When half-Heusler ZrPdSn is calculated with r²SCAN+SOC, the valence split off energy is 0.12 eV, the valence spin splitting is 0.00 meV, the conduction spin splitting is 4 meV and the conduction spin splitting coefficient α is 0.20 eV Å.

When Cs₃MnI₅ in No. 140 is calculated with r²SCAN+U+rVV10, the mean spins with what they induce (Mn) is 5 μB.

When YNi3CuAl in P2/m is calculated with r²SCAN, the interband ε2 (3 eV) is 9.6 and the interband ε2 (5 eV) is 5.8.

When MgMnPt4Ga2 in C2/m is calculated with r²SCAN, the quadrupole coupling size (Mn) is 6.75 MHz, the highest NQR line (Mn) is 2.00 MHz, the field gradient Vzz (Ga) is 0.76 ×10²¹ V/m², the field gradient's asymmetry (Ga) is 0.06, the quadrupole coupling size (Ga) is 3.15 MHz and the highest NQR line (Ga) is 1.58 MHz.

When AgGa₆Al₅ in No. 12 is calculated with r²SCAN, the reflectance (450 nm) is 85 %, the reflectance (550 nm) is 83 %, the reflectance (633 nm) is 81 % and the reflectance (650 nm) is 80 %.

We ran r²SCAN+U on Li5CrCl8 in Cmmm and found that its bulk over shear modulus is 1.56, its longitudinal sound speed is 4.55 km/s, its transverse sound speed is 2.67 km/s, its mean sound speed is 2.96 km/s, its Debye temperature is 330 K and its minimum lattice thermal conductivity is 0.77 W/(m K).

When Tl₂ZrI₂Cl₄ in No. 12 is calculated with r²SCAN+rVV10, the electron effective mass is 2.10 electron masses.

When Pd₉Cu₂Zn in No. 123 is calculated with r²SCAN, the field gradient Vzz (Cu) is 0.00 ×10²¹ V/m², the field gradient Vzz (Zn) is -0.15 ×10²¹ V/m², the field gradient's asymmetry (Zn) is 0.00, the quadrupole coupling size (Zn) is 0.452 MHz and the highest NQR line (Zn) is 0.136 MHz.

We ran r²SCAN on Ba2Pd5P4 in Fmmm and found that its reflectance (450 nm) is 36 %, its reflectance (550 nm) is 43 %, its reflectance (633 nm) is 43 % and its reflectance (650 nm) is 42 %.

We ran r²SCAN on LaRh₂Bi₃ in No. 26 and found that its resistivity times mean free path along worst axis is 28.4 ×10⁻¹⁶ Ω m².

When Ta₃Ru₅ in No. 65 is calculated with r²SCAN, the permittivity at 633 nm (ε1) is 15 and the permittivity at 633 nm (ε2) is 26.

We ran r²SCAN on Ba3CaRe2N6 in P-3m1 and found that its electron density of states mass is 2.0 m_e, its effective density of conduction states at 300 K is 7.1e+19 per cm³, its distance to the next conduction band is 0.00 eV, its hole mass is 1.7 m_e, its hole density of states mass is 1.7 m_e and its effective density of valence states at 300 K is 5.6e+19 per cm³.

When HfNbAu in No. 129 is calculated with r²SCAN, the interband ε2 (3 eV) is 22 and the interband ε2 (5 eV) is 13.

When NiGe₂ in No. 12 is calculated with r²SCAN, the permittivity at 633 nm (ε1) is -1.9 and the permittivity at 633 nm (ε2) is 34.

When Ba₂Ni₃ in No. 164 is calculated with r²SCAN+rVV10, the mean interband ε2 from 800 to 2500 nm is 29.

We ran r²SCAN on Ba₂MoO₅ in No. 107 and found that its formation energy is -2.73 eV per atom.